First-principles data

When Ba2O4Pd (I4/mmm) is calculated with r2SCAN, the lowest plasma energy E_p over electric-field directions is 0.50 eV, the flat-surface solar absorptance is 66 % and the luminous transmittance in daylight (200 nm film) is 4 %.
When In2MgTe3 (I4/mmm) is calculated with r²SCAN+rVV10, the lowest plasma energy E_p over electric-field directions is 2.68 eV, the flat-surface solar absorptance is 50 %, the Q_LSP (−ε′/ε″) at 1064 nm is 3.29, the R(1064 nm) is 70 %, the luminous transmittance in daylight (10 nm film) is 29 % and the ΔR between polarizations at 1064 nm is 67 points.
When GeScZn (Pnma) (wavelength: 633, thickness: 10) is calculated with PBE, the lowest plasma energy E_p over electric-field directions is 2.92 eV, the R(633 nm) is 52 %, the Q_LSP (−ε′/ε″) at 633 nm is 0.00, the L* colour parameter is 77, the a* value is 1 and the CIELAB b* is 0.00.
We ran PBE on AlGaMg (Pnma) (wavelength: 633, thickness: 10) and found that its lowest plasma energy E_p over electric-field directions is 4.36 eV, its R(633 nm) is 79 %, its Q_LSP (−ε′/ε″) at 633 nm is 0.56, its L* colour parameter is 92, its a* value is 0.00 and its CIELAB b* is -1.
We ran PBEsol on Nb3Te4 (Pm-3m) (wavelength: 633, thickness: 10) and found that its lowest plasma energy E_p over electric-field directions is 4.85 eV, its R(633 nm) is 63 %, its Q_LSP (−ε′/ε″) at 633 nm is 0.67, its L* colour parameter is 82, its a* value is -1 and its CIELAB b* is 12.
We ran PBEsol on AgLiMg (I4mm) (wavelength: 350, thickness: 10) and found that its lowest plasma energy E_p over electric-field directions is 7.50 eV, its ω_p,mid/ω_p,max (principal values) is 0.95, its R(350 nm) is 70 %, its Q_LSP (−ε′/ε″) at 350 nm is 1.64, its L* colour parameter is 90 and its a* value is 2.
We ran r2SCAN on AsLi4Pd2Si (P-4m2) and found that its lowest plasma energy E_p over electric-field directions is 5.16 eV, its flat-surface solar absorptance is 30 %, its Q_LSP (−ε′/ε″) at 633 nm is 3.01, its R(633 nm) is 82 % and its luminous transmittance in daylight (10 nm film) is 74 %.
When CaCu4P2 (R-3m) is calculated with r²SCAN+rVV10, the lowest plasma energy E_p over electric-field directions is 2.88 eV, the flat-surface solar absorptance is 56 %, the Q_LSP (−ε′/ε″) at 633 nm is 0.00 and the R(633 nm) is 46 %.
We ran r2SCAN on Li2RhSb (F-43m) and found that its lowest plasma energy E_p over electric-field directions is 6.37 eV, its flat-surface solar absorptance is 34 %, its Q_LSP (−ε′/ε″) at 633 nm is 0.32, its R(633 nm) is 47 %, its luminous transmittance in daylight (10 nm film) is 44 % and its ΔR between polarizations at 633 nm is 0 points.
We ran PBEsol on Cu2IrPt4Rh2 (Immm) (wavelength: 633, thickness: 10) and found that its lowest plasma energy E_p over electric-field directions is 3.77 eV, its R(633 nm) is 76 %, its Q_LSP (−ε′/ε″) at 633 nm is 0.79, its L* colour parameter is 89, its a* value is 0.00 and its CIELAB b* is 4.
When KMo6S8 (R-3) (wavelength: 555, thickness: 200) is calculated with r2SCAN, the lowest plasma energy E_p over electric-field directions is 1.41 eV, the ω_p,mid/ω_p,max (principal values) is 1, the R(555 nm) is 42 %, the Q_LSP (−ε′/ε″) at 555 nm is 0.00, the L* colour parameter is 70 and the a* value is -2.
We ran r2SCAN on AgBr2 (C2/m) (wavelength: 633, thickness: 10) and found that its lowest plasma energy E_p over electric-field directions is 0.48 eV, its width of the transparency window above the lowest plasmon is 0.64 eV, its R(633 nm) is 42 %, its Q_LSP (−ε′/ε″) at 633 nm is 0.51, its L* colour parameter is 69 and its a* value is -2.
We ran r²SCAN+rVV10 on O2Tl3Y2 (I4/mmm) (wavelength: 633, thickness: 10) and found that its lowest plasma energy E_p over electric-field directions is 0.67 eV, its R(633 nm) is 67 %, its Q_LSP (−ε′/ε″) at 633 nm is 0.04, its L* colour parameter is 82, its a* value is 6 and its CIELAB b* is 4.
When AsSZr (P4/nmm) (wavelength: 633, thickness: 10) is calculated with PBE, the lowest plasma energy E_p over electric-field directions is 1.16 eV, the R(633 nm) is 45 %, the Q_LSP (−ε′/ε″) at 633 nm is 0.00, the L* colour parameter is 72, the a* value is 1 and the CIELAB b* is 1.
We ran r2SCAN on K2Cu3S3 (P63/mcm) and found that its lowest plasma energy E_p over electric-field directions is 0.04 eV, its flat-surface solar absorptance is 64 % and its ω_p,mid/ω_p,max (principal values) is 1.
We ran PBE on AlCdSr (Imma) (wavelength: 300, thickness: 10) and found that its lowest plasma energy E_p over electric-field directions is 4.58 eV, its R(300 nm) is 58 %, its Q_LSP (−ε′/ε″) at 300 nm is 0.73, its L* colour parameter is 84, its a* value is 0.00 and its CIELAB b* is 10.